Simulation summary

## wurtzite AlN(0001) capacitor with short-circuited Ir(001) electrodes, 8 cation planes thick, fcc Ir strained to fit the film, abrupt single-domain model, at the interface that the polarization points away from
r2SCAN+rVV10 results
remark: not checked against measurements
number of contacts from film N to electrode Ir, normalized by interface area: 13.7 per nm²
length of the shortest contact between nitrogen in the film and iridium in the electrode: 2.07 angstrom
average N(film)–Ir(electrode) contact distance: 2.19 angstrom
number of contacts from film Al to electrode Ir, normalized by interface area: 18.9 per nm²
length of the shortest contact between aluminum in the film and iridium in the electrode: 2.76 angstrom
average Al(film)–Ir(electrode) contact distance: 2.96 angstrom